First-principles data

We ran HSE on Ga3BSb4 in R3m, No. 160 (remark: doubtful: it includes the strain energy of another functional's geometry) and found that its formation energy is 0.02 eV/atom.
We ran HSE on LiCaCl3 in R3c, No. 161 and found that its formation energy is -2.31 eV/atom.
When Na3BrF2 in P-3m1, No. 164 is calculated with r²SCAN, the formation energy is -2.48 eV/atom.
We ran MACE-MPA-0 (machine-learned potential) on FeMnNi in I4mm, No. 107 and found that its formation energy is 0.02 eV/atom.